Computed values

Formula  Symmetry  Method  Bare plasma frequency from the r2SCAN functional, after any correction for spin-orbit effects [eV]
monoclinic Sc₃Te₂Se₂  #12  the bands' velocities (r²SCAN, with PBEsol's spin-orbit correction)  2.80